crystal; space group; functional; volume [Å³ per atom]
Bi3SbS3; #11; GGA-PBEsol; 29.8